Calculated properties

Calculations on Al(iPr-amd) adsorbed on Al/Ni-terminated NiAl(110) (iPr-amd: N,N'-diisopropylacetamidinate) with optB88-vdW//rev-vdW-DF2 (remark: the same calculation in rev-vdW-DF2 missed its lab check) yield a formation energy referenced to solid Al and gas-phase CH4, NH3 and H2 of 4.00 eV.
With harmonic transition-state theory on RPBE//rev-vdW-DF2, we obtain for COOH(ads) → CO2(ads) + H(ads) on Mo(110) at an O precoverage of 10.7 nm⁻² (1.12 nm² cell) (remark: the layer has a lower arrangement that the search missed; the barrier may be far too high, as the path may not begin at the reactant's lowest pose; the layer rearranges into a higher form than its reference, and a lower one may exist) a log10 kf(200 °C) in s⁻¹ of -5.8, a log10 kf(300 °C) in s⁻¹ of -2.5 and a log10 kf(400 °C) in s⁻¹ of -0.2.
Calculations on interstitial H at the (112)[1-10] symmetric tilt grain boundary in C11b MoSi2 (2.44 solute atoms per nm²) with r²SCAN yield a d_min(H-Mo) of 1.88 Å, a d_min(H-Si) of 2.30 Å, a Q_Bader of solute H of -0.29 e and a dilation normal to the GB plane relative to the clean GB of 0.01 Å.
Calculations on O on As's site next to a vacancy of Ga in zinc-blende GaAs (F-43m) (in its lowest form at each charge) with r²SCAN yield a lowest of the three principal elastic dipole components, charge -1, Fermi level pinned to the VBM (positive = lattice dilation) of -20.8 eV, an intermediate principal value of the elastic dipole tensor (positive = expansive) for charge state -1, Fermi level at the VBM of -15.2 eV and a P1 in the -1 charge state for EF = Ev (elastic dipole principal values ordered P1 ≥ P2 ≥ P3, positive for dilatation of the crystal) of -5.7 eV.
With r²SCAN, we obtain for an O atom (neighbours Zn at 1.96 Å (which has 4 O), Zn at 1.97 Å (4 O), Zn at 2.03 Å (3 O), Zn at 2.07 Å (4 O); 5.45 Å from the defect) at an O vacancy holding one H (charge 0; as H on metal; the missing O was bonded to 1 Ga and 2 Zn; nearest metals Ga at 1.6 Å, Zn at 2.1 Å, Zn at 2.9 Å, Zn at 3.1 Å and Zn at 3.5 Å) in amorphous Ga-Zn oxide (Ga:Zn = 1:5) (remark: a learned potential made the glass; this form is never the stable one in HSE06) a site-projected s spin magnetisation (PAW sphere) of 0.006 electrons and a p component of the local spin magnetization in the PAW sphere of 0.045 electrons.
Calculations on the gas-phase reaction Ti(SiCl3)(NMe2)3 → Ti(NMe2)3 + SiCl3 with a collision-limit estimate on ωB97M(2)//PBE0-D3(BJ) (remark: not checked against measurements) yield an upper-bound log10 k(p→∞) at 200 °C, with k in s⁻¹ of -13.8, an upper-bound log10 k(p→∞) at 300 °C, with k in s⁻¹ of -7.9 and an upper-bound log10 k(p→∞) at 400 °C, with k in s⁻¹ of -3.8.
Calculations on one impact of a neutral 15 eV He atom on clean W(100) surface (incident along the normal, on a line that passes 1.41 Å from W at the top and 1.74 Å from W at the top, slab at 0 K) with r2SCAN molecular dynamics (remark: not checked against measurements; one trajectory, not a mean) yield a number of broken bonds remaining in the slab of 0.00.
With one-shot HSE06 on r2SCAN+rVV10 orbitals and geometries, we obtain for a free-standing (011) slab of polar orthorhombic (Pca21) HfO2 with 8 cation layers (polar axis c, with 1 × (F⁻ added on the positive face and O replaced by F on the negative face) per 37 Å² cell) (remark: not checked against measurements) an E_surf (mean of both faces, relative to the crystal and free HF and H2O at 0 K) of 0.91 J/m2, an E_rel w.r.t. bulk monoclinic P21/c, HF(g) and H2O(g) at 0 K of 335.9 meV per cation and an energy of the parent bulk crystal relative to the bulk monoclinic (P21/c) phase of 71.9 meV per cation.
With r2SCAN+rVV10, we obtain for wurtzite Al0.75Sc0.25N with 8.33% of the anions replaced by As (stress-free, one quasi-random Al36Sc12N44As4 cell, single domain) (remark: not checked against measurements) a piezoelectric constant e33 of 2.21 C/m2, a piezoelectric constant e31 of -0.59 C/m2, a piezoelectric constant e15 of -0.21 C/m2 and a piezoelectric modulus e31,f of a laterally clamped film of -1.57 C/m2.
With ωB97M(2)//PBE0-D3(BJ), we obtain for the gas-phase reaction OCHNCO → HCO + NCO (remark: not checked against measurements) a molar enthalpy of reaction at 298 K of 393.5 kJ/mol.
Calculations on the reaction O-H* + Ru(cymene)(chd) → O-Ru(chd)(cymene·H)* (Ru(cymene)(chd) = (1,3-cyclohexadiene)(p-cymene)ruthenium) on methylated a-SiO2 (SiOCH model) with 2.8 Si-CH3 and 1.4 OH per nm² (1.45 nm² cell) with HSE06-D3(BJ)//r2SCAN+rVV10 (remark: not checked against measurements; one patch of a glass that a learned potential made; the slab may have a lower form) yield an E(adsorbed products) − E(separated reactants) of -0.14 eV.
Calculations on HfCl4 adsorbed on a full inhibitor layer of acetic acid (bound by AcOH + OH* → C2H3O2* + H2O; 4.1 per nm²), less one molecule per cell, on amorphous MoO3 with 4.1 OH/nm² (model of the native oxide on Mo) (1.46 nm² cell, gas at 10 Pa) with transition-state theory on r2SCAN+rVV10 (remark: not checked against measurements; a better pose may have been missed; a structure isn't fully relaxed; one patch of a glass that a learned potential made; the reference layer relaxed to a lower form; with estimated vibrations) yield a log10 θ_mol,eq (fractional, non-reactive) at 250 °C of -3.2.